Simulation summary

formula; space group; functional; result
Ba2YAuO6; Fm-3m; HLE16; theoretical band gap Eg 1.18 eV
Pb2Cs2STe2; C2/m; DFT (PBEsol); heat of formation -0.69 eV per atom